Crystal  Case  Theory  Remark  Result
amorphous In-Zn-O with In:Zn = 1:1  O atom (bonded to 3 In and 1 Zn; 3.62 Å from the defect) at interstitial H (charge +1; as a hydroxyl; nearest metals In at 2.6 Å, In at 2.7 Å, In at 2.7 Å, In at 2.8 Å and In at 2.9 Å)  LAK on r2SCAN geometries  such values missed their lab check; a learned potential made the glass; the sign means little, as η is near 1  quadrupole coupling C_Q of ¹⁷O -2.26 MHz
amorphous In-Ga-Zn-O (In:Ga:Zn = 1:3:6)  O atom (bonded to 2 Ga and 1 Zn; to 2 Ga and 2 Zn without the defect; 3.04 Å from the defect) at interstitial H (charge +1; as a hydroxyl; nearest metals Ga at 2.2 Å, Zn at 2.3 Å, Zn at 2.3 Å, Zn at 2.7 Å and Zn at 2.8 Å)  r²SCAN  such values missed their lab check; a learned potential made the glass; includes a lasting rearrangement of the glass  quadrupole coupling C_Q of ¹⁷O 4.28 MHz; field-gradient asymmetry η 0.68
amorphous Ga-Zn oxide (Ga:Zn = 2:1)  O atom (bonded to 2 Ga and 1 Zn; 2.95 Å from the defect) at an O vacancy (charge 0; the missing O was bonded to 3 Ga; nearest metals Ga at 1.4 Å, Ga at 2.2 Å, Ga at 2.8 Å, Zn at 3.3 Å and Ga at 3.3 Å)  r²SCAN  such values missed their lab check; a learned potential made the glass  quadrupole coupling C_Q of ¹⁷O 4.81 MHz; field-gradient asymmetry η 0.04
amorphous In-Ga-O with In:Ga = 2:1  O atom (bonded to 2 In and 1 Ga; 3.89 Å from the defect) at an O vacancy (charge 0; the missing O was bonded to 1 In and 2 Ga; nearest metals Ga at 1.7 Å, Ga at 2.0 Å, In at 2.4 Å, In at 2.9 Å and Ga at 3.7 Å)  r²SCAN  such values missed their lab check; a learned potential made the glass; it may ionize in a larger cell  quadrupole coupling C_Q of ¹⁷O 5.47 MHz; field-gradient asymmetry η 0.11
amorphous In-Ga oxide (In:Ga = 1:1)  O atom (bonded to 1 In and 2 Ga at 1.83 to 2.20 Å), defect-free, quenched sample 8  r2SCAN with semicore states  such values missed their lab check; a learned potential made the glass  quadrupole coupling C_Q of ¹⁷O 4.76 MHz
amorphous In-Zn oxide (In:Zn = 2:1)  O atom (bonded to 3 In and 1 Zn; 2.22 Å from the defect) at interstitial H (charge -1; as a hydroxyl; nearest metals Zn at 2.2 Å, In at 2.3 Å, In at 2.4 Å, In at 2.6 Å and Zn at 2.7 Å)  r²SCAN  such values missed their lab check; a learned potential made the glass; it may ionize in a larger cell; metals trap two of the electrons, and in HSE06 such forms are almost never as stable as charge +1; includes a lasting rearrangement of the glass  quadrupole coupling C_Q of ¹⁷O 4.07 MHz; field-gradient asymmetry η 0.58
amorphous Ga-Zn-O with Ga:Zn = 1:1  O atom (bonded to 1 Ga and 2 Zn; 3.51 Å from the defect) at an O vacancy (charge +2; the missing O was bonded to 2 Ga and 1 Zn; nearest metals Ga at 2.7 Å, Ga at 3.2 Å, Ga at 3.3 Å, Zn at 3.4 Å and Ga at 3.5 Å)  r²SCAN  such values missed their lab check; a learned potential made the glass; includes a lasting rearrangement of the glass  quadrupole coupling C_Q of ¹⁷O 4.30 MHz; field-gradient asymmetry η 0.51
amorphous In-Ga-Zn-O (In:Ga:Zn = 2:1:3)  O atom (bonded to 1 In, 1 Ga and 2 Zn; 2.74 Å from the defect) at an O vacancy (charge +2; the missing O was bonded to 2 In and 1 Zn; nearest metals Zn at 2.4 Å, Zn at 2.6 Å, In at 2.7 Å, In at 3.0 Å and In at 3.1 Å)  LAK on r2SCAN geometries  such values missed their lab check; a learned potential made the glass  quadrupole coupling C_Q of ¹⁷O -1.82 MHz
In2O3 in the amorphous phase  O atom (bonded to 3 In; 3.05 Å from the defect) at an O vacancy holding one H (charge +1; as H on metal; the missing O was bonded to 4 In; nearest metals In at 2.0 Å, In at 2.3 Å, In at 2.4 Å, In at 2.8 Å and In at 4.0 Å)  LAK on r2SCAN geometries  such values missed their lab check; a learned potential made the glass  quadrupole coupling C_Q of ¹⁷O 3.54 MHz
amorphous In-Ga-Zn oxide (In:Ga:Zn = 2:1:1)  O atom (bonded to 3 In and 1 Zn; to 3 In and 1 Ga without the defect; 2.68 Å from the defect) at an O vacancy holding two H (charge 0; as two H on metals; the missing O was bonded to 1 In, 2 Ga and 1 Zn; nearest metals Ga at 1.7 Å, Zn at 1.8 Å, In at 2.2 Å, Ga at 3.1 Å and In at 3.7 Å)  LAK on r2SCAN geometries  such values missed their lab check; a learned potential made the glass  quadrupole coupling C_Q of ¹⁷O 2.19 MHz
amorphous In-Ga-Zn oxide (In:Ga:Zn = 1:4:1)  O atom (bonded to 4 Ga at 1.89 to 2.12 Å), defect-free, quenched sample 8  r2SCAN with semicore states  such values missed their lab check; a learned potential made the glass  quadrupole coupling C_Q of ¹⁷O 1.87 MHz
amorphous Ga-Zn-O with Ga:Zn = 5:1  O atom (bonded to 3 Ga; 3.17 Å from the defect) (the higher in coupling of 2 such) at an O vacancy (charge +2; the missing O was bonded to 3 Ga; nearest metals Ga at 1.9 Å, Ga at 2.8 Å, Ga at 2.9 Å, Ga at 3.1 Å and Ga at 3.6 Å)  HSE06 on r2SCAN geometries  such values missed their lab check; a learned potential made the glass; includes a lasting rearrangement of the glass  quadrupole coupling C_Q of ¹⁷O 6.61 MHz
amorphous In-Ga-Zn oxide (In:Ga:Zn = 4:1:1)  O atom (bonded to 1 In, 1 Ga and 2 Zn; 3.95 Å from the defect) at an O vacancy with one H 3.2 Å away (charge -1; as H on metal; the missing O was bonded to 2 In, 1 Ga and 1 Zn; the metals nearest to the vacant site are Ga at 1.5 Å, In at 1.9 Å, In at 2.1 Å, Ga at 3.7 Å and In at 3.8 Å)  HSE06 on r2SCAN geometries  such values missed their lab check; a learned potential made the glass; it may ionize in a larger cell; metals trap two of the electrons, and in HSE06 such forms are almost never as stable as charge +1; includes a lasting rearrangement of the glass  quadrupole coupling C_Q of ¹⁷O -3.30 MHz
amorphous In-Ga-Zn-O (In:Ga:Zn = 1:3:2)  O atom (bonded to 2 Ga and 1 Zn; 3.31 Å from the defect) at an O vacancy with one H 2.1 Å away (charge -1; as H on metal; the missing O was bonded to 1 In, 1 Ga and 1 Zn; the metals nearest to the vacant site are Zn at 1.5 Å, Ga at 1.6 Å, In at 2.4 Å, Ga at 3.1 Å and Zn at 3.3 Å)  r²SCAN  such values missed their lab check; a learned potential made the glass; the structure isn't a minimum in HSE06; metals trap two of the electrons, and in HSE06 such forms are almost never as stable as charge +1  quadrupole coupling C_Q of ¹⁷O 5.18 MHz; field-gradient asymmetry η 0.45
amorphous In-Ga-Zn oxide (In:Ga:Zn = 3:2:1)  O atom (bonded to 3 In and 1 Zn at 2.03 to 2.22 Å), defect-free, quenched sample 5  r2SCAN with semicore states  such values missed their lab check; a learned potential made the glass  quadrupole coupling C_Q of ¹⁷O -2.37 MHz
amorphous In-Ga-Zn-O (In:Ga:Zn = 5:1:3)  O atom (bonded to 2 In and 2 Zn; 3.42 Å from the defect) at an O vacancy (charge 0; the missing O was bonded to 1 In, 1 Ga and 1 Zn; nearest metals Ga at 1.4 Å, Zn at 1.6 Å, In at 2.1 Å, Zn at 3.3 Å and Zn at 3.4 Å)  LAK on r2SCAN geometries  such values missed their lab check; a learned potential made the glass  quadrupole coupling C_Q of ¹⁷O 3.70 MHz
amorphous In-Ga-Zn-O (In:Ga:Zn = 1:2:1)  O atom (bonded to 2 In and 1 Ga; 3.65 Å from the defect) at an O vacancy (charge 0; the missing O was bonded to 1 In and 2 Ga; nearest metals Ga at 1.6 Å, In at 1.9 Å, Ga at 2.4 Å, Zn at 2.8 Å and In at 3.6 Å)  r²SCAN  such values missed their lab check; a learned potential made the glass  quadrupole coupling C_Q of ¹⁷O 5.54 MHz; field-gradient asymmetry η 0.32
amorphous In-Ga-Zn-O (In:Ga:Zn = 10:1:1)  O atom (bonded to 3 In; to 4 In without the defect; 2.64 Å from the defect) at an O vacancy (charge +2; the missing O was bonded to 4 In; nearest metals In at 2.3 Å, In at 2.5 Å, In at 2.5 Å, In at 3.1 Å and In at 3.6 Å)  HSE06 on r2SCAN geometries  such values missed their lab check; a learned potential made the glass; the sign means little, as η is near 1  quadrupole coupling C_Q of ¹⁷O -4.05 MHz
amorphous In-Ga-Zn oxide (In:Ga:Zn = 1:1:4)  O atom (bonded to 2 In and 2 Zn; 3.00 Å from the defect) at an O vacancy holding one H (charge +1; as H on metal; the missing O was bonded to 1 In, 1 Ga and 2 Zn; nearest metals Ga at 1.8 Å, Zn at 2.0 Å, In at 2.5 Å, Zn at 2.6 Å and Ga at 3.2 Å)  LAK on r2SCAN geometries  such values missed their lab check; a learned potential made the glass  quadrupole coupling C_Q of ¹⁷O -2.07 MHz
amorphous In-Ga oxide (In:Ga = 1:5)  O atom (bonded to 3 Ga; 2.51 Å from the defect) at interstitial H (charge -1; as H on metal; nearest metals Ga at 1.6 Å, Ga at 1.7 Å, Ga at 2.7 Å, Ga at 3.1 Å and Ga at 3.1 Å)  r²SCAN  such values missed their lab check; a learned potential made the glass; usually not the lowest form at this charge  quadrupole coupling C_Q of ¹⁷O 5.31 MHz; field-gradient asymmetry η 0.41
amorphous In-Ga-O with In:Ga = 1:2  O atom (bonded to 1 In and 2 Ga at 1.84 to 2.22 Å), pristine, quenched model 6  r2SCAN with semicore states  such values missed their lab check; a learned potential made the glass  quadrupole coupling C_Q of ¹⁷O 4.67 MHz
amorphous In-Ga-Zn-O (In:Ga:Zn = 3:1:2)  O atom (bonded to 2 In and 2 Zn; 3.75 Å from the defect) at an O vacancy holding two H (charge 0; as two H on metals; the missing O was bonded to 4 In; nearest metals In at 2.1 Å, In at 2.2 Å, In at 2.5 Å, In at 2.5 Å and Ga at 3.6 Å)  r²SCAN  such values missed their lab check; a learned potential made the glass  quadrupole coupling C_Q of ¹⁷O 2.63 MHz; field-gradient asymmetry η 0.47
amorphous In-Ga-O with In:Ga = 3:1  O atom (bonded to 3 In and 1 Ga; 2.73 Å from the defect) at two interstitial H from a split H2 (charge 0; as one H on metal and a hydroxyl; the metals nearest to either H are In at 1.9 Å, In at 2.4 Å, Ga at 2.4 Å, In at 2.5 Å and In at 2.9 Å)  LAK on r2SCAN geometries  such values missed their lab check; a learned potential made the glass  quadrupole coupling C_Q of ¹⁷O -2.10 MHz
amorphous Ga2O3  O atom (bonded to 3 Ga; 2.65 Å from the defect) at an O vacancy holding one H (charge +1; as H on metal; the missing O was bonded to 3 Ga; nearest metals Ga at 1.9 Å, Ga at 2.2 Å, Ga at 2.6 Å, Ga at 2.7 Å and Ga at 2.9 Å)  HSE06 on r2SCAN geometries  such values missed their lab check; a learned potential made the glass  quadrupole coupling C_Q of ¹⁷O 5.32 MHz
amorphous Ga-Zn-O with Ga:Zn = 1:2  O atom (bonded to 1 Ga and 2 Zn at 1.77 to 1.96 Å), pristine, quenched model 5  LAK on r2SCAN geometries  such values missed their lab check; a learned potential made the glass; the sign means little, as η is near 1  quadrupole coupling C_Q of ¹⁷O -4.67 MHz
amorphous In-Ga-Zn-O (In:Ga:Zn = 1:1:2)  O atom (bonded to 1 In, 1 Ga and 1 Zn; 2.44 Å from the defect) at an O vacancy with one H 2.1 Å away (charge -1; as H on metal; the missing O was bonded to 2 Ga and 1 Zn; the metals nearest to the vacant site are Ga at 1.4 Å, Ga at 1.4 Å, Zn at 2.1 Å, In at 3.1 Å and Zn at 3.1 Å)  LAK on r2SCAN geometries  such values missed their lab check; a learned potential made the glass; metals trap two of the electrons, and in HSE06 such forms are almost never as stable as charge +1  quadrupole coupling C_Q of ¹⁷O 4.85 MHz
amorphous In-Zn-O with In:Zn = 1:5  O atom (bonded to 4 Zn at 1.92 to 2.12 Å), pristine, quenched model 6  LAK on r2SCAN geometries  such values missed their lab check; a learned potential made the glass; the sign means little, as η is near 1  quadrupole coupling C_Q of ¹⁷O 2.05 MHz
amorphous Ga-Zn-O with Ga:Zn = 1:5  O atom (bonded to 1 Ga and 3 Zn at 1.85 to 2.14 Å), pristine, quenched model 6  LAK on r2SCAN geometries  such values missed their lab check; a learned potential made the glass  quadrupole coupling C_Q of ¹⁷O -3.24 MHz
amorphous In-Ga-Zn-O (In:Ga:Zn = 2:1:2)  O atom (bonded to 1 In, 1 Ga and 2 Zn; 3.73 Å from the defect) (the higher in coupling of 2 such) at an O vacancy (charge +2; the missing O was bonded to 2 In and 1 Zn; nearest metals In at 1.7 Å, In at 2.4 Å, Zn at 2.8 Å, Ga at 3.1 Å and Zn at 3.5 Å)  HSE06 on r2SCAN geometries  such values missed their lab check; a learned potential made the glass  quadrupole coupling C_Q of ¹⁷O 2.74 MHz
amorphous In-Ga-Zn-O (In:Ga:Zn = 5:1:6)  O atom (bonded to 3 In and 1 Ga at 1.89 to 2.26 Å), pristine, quenched model 7  r2SCAN with semicore states  such values missed their lab check; a learned potential made the glass  quadrupole coupling C_Q of ¹⁷O -1.81 MHz
amorphous In-Ga-Zn-O (In:Ga:Zn = 2:3:1)  O atom (bonded to 2 In and 1 Ga; 3.60 Å from the defect) at an O vacancy holding two H (charge +2; as one H on metal and a hydroxyl; the missing O was bonded to 1 In and 2 Ga; nearest metals Ga at 1.8 Å, In at 2.2 Å, Ga at 2.5 Å, Ga at 3.4 Å and Ga at 3.8 Å)  LAK on r2SCAN geometries  such values missed their lab check; a learned potential made the glass  quadrupole coupling C_Q of ¹⁷O 4.21 MHz